a shorted capacitor of polar (Pca21) Hf0.5Zr0.5O2 (001) between O-ended RuO2(100) electrodes, 8 cation planes thick, ordered alloy, rutile RuO2 strained to fit the film, abrupt single-domain model, polarization counted from cubic fluorite, with 1/2 O removed and 1/2 F added for each outermost cation at its top interface, polarized away from the top interface | TASK on r2SCAN+rVV10 geometries (remark: the same calculation in HSE06 missed its lab check; sensitive to spin) | electron barrier (interface that the polarization points away from): 3.69 eV | electron barrier (interface that the polarization points toward): 2.42 eV | hole barrier (interface that the polarization points away from): 1.63 eV | hole barrier (interface that the polarization points toward): 2.89 eV
the reaction HCHO* → HCO* + H* on Ru(0001) precovered with 5.9 CH3 per nm², 1.02 nm² cell | rev-vdW-DF2 (remark: not checked against measurements; an adsorbed state may be short-lived) | reaction energy (each species adsorbed separately): -0.54 eV
interstitial O in the subsurface region of the Si/Ti-terminated C54 TiSi2(131) surface, axes a < b < c, the most weakly bound atom of an adsorbed layer of 9.5 O atoms/nm² (7 per cell), with the others left on the surface, most stable site up to 2.15 Å deep | rev-vdW-DF2 | vibrational frequency of O in the fixed host (lowest of three modes): 326 cm⁻¹ | vibrational frequency of O in the fixed host (middle of three modes): 521 cm⁻¹ | vibrational frequency of O in the fixed host (highest of three modes): 597 cm⁻¹
O vacancy near the interface of nitrided SiO2 on 4H-SiC(11-20), at a depth of 3.4 Å in amorphous SiO2 from interface 1, 2-fold coordinated by Si | HISS (remark: one site in one model; shallow levels aren't counted) | stable charge across the gap of 4H-SiC: 0.00 e
AlN(000-1) with adsorbed H, reaction GaCH3(g) → GaCH3* (adsorption of a growth species), H coverage of 3/4 monolayer, surface supercell of 1.00 nm² | rev-vdW-DF2//r2SCAN+rVV10 (remark: not checked against measurements) | adsorption energy (negative if bound): -1.07 eV
MgZn7Se8 [F-43m], Cr on Zn's site, an ordered alloy, on the 4b site with 4 Se neighbours at a mean 2.47 Å | r2SCAN | distance from the Cr atom to its nearest neighbour, Se (charge +2): 2.40 Å | displacement of the Cr atom from the lattice site (charge +2): 0.04 Å | distance from the Cr atom to its nearest neighbour, Se (charge +1): 2.46 Å | displacement of the Cr atom from the lattice site (charge +1): 0.04 Å | distance from the Cr atom to its nearest neighbour, Se (charge 0): 2.51 Å | displacement of the Cr atom from the lattice site (charge 0): 0.01 Å
zinc-blende InAs [F-43m], Co on In's site, charge -1, 3 unpaired electrons, no free-carrier scattering, 1e20 defects/cm³ | HSE06 (partly with r2SCAN force constants) + T-matrix and Boltzmann transport (remark: the same calculation in r2SCAN missed its lab check on dopants that give free carriers; the defect's scattering is probably a little low; leaves out scattering by the defect's spin or reorientation) | lattice thermal conductivity at 300 K (with only the defect's force-constant change): 23.8 W/(m K)
Br-adsorbed Rh(100) (θ = 7.0 Br/nm², initially adsorbate-free surface), reaction 1/2 Br2(g) → Br(surface), A = 1.15 nm² per surface cell | rev-vdW-DF2//r2SCAN+rVV10 (remark: r2SCAN+rVV10 missed its lab check; its electronic state is in doubt; r2SCAN+rVV10's magnetism here may be an artefact) | mean reaction energy (from zero up to this coverage): -2.08 eV | mean reaction energy (from 3.5 per nm² up to this coverage): -1.74 eV